Computed values

Q: What does DFT (r2SCAN) give for KLi3TiO4 (P-1)?
A: The E_form is -2.5 eV atom⁻¹.

Q: What does DFT (r2SCAN) give for Ti5As3 (P6_3/mcm)?
A: The E_form is -1.0 eV atom⁻¹.

Q: What does DFT (r2SCAN) give for ScMgCuZn (F-43m)?
A: The E_form is -0.3 eV atom⁻¹.

Task: estimate the r2SCAN+rVV10 result for CsK2PuI6 (R3).
Answer: E_form -1.6 eV atom⁻¹

Task: estimate the r2SCAN+rVV10 result for Rb4Tl3AgCl8 (R-3m).
Answer: E_form -1.6 eV atom⁻¹

Task: estimate the DFT (r2SCAN) result for Na2Cu(SO4)2·2H2O (P2_1/c).
Answer: E_form -1.5 eV atom⁻¹

Task: estimate the DFT (r2SCAN) result for Y3Ag2Ga3 (Cmcm).
Answer: E_form -0.6 eV atom⁻¹

Q: What does DFT (r2SCAN) give for Ca3Ag4Ge4 (Immm)?
A: The E_form is -0.4 eV atom⁻¹.

Q: What does DFT (r2SCAN) give for YMg2Pd4Al (R-3m)?
A: The E_form is -0.8 eV atom⁻¹.

Q: What does DFT (r2SCAN) give for MgCoNi14 (Amm2)?
A: The E_form is 0.0 eV atom⁻¹.

Q: What does r2SCAN+rVV10 give for In4Br7 (R-3m)?
A: The E_form is -0.9 eV atom⁻¹.

Q: What does r2SCAN+U give for Cu2Co3Mn3O16 (Cm)?
A: The E_form is -1.0 eV atom⁻¹.